DFT results

Hf2Te3 in P21/m, (010) surface, 9.7 Å film / HSE / theoretical band gap: 0.00 eV
IrNiSi in F4̄3m, (110)-oriented surface, 11.5 Å slab / r2SCAN+rVV10 / theoretical band gap: 0.00 eV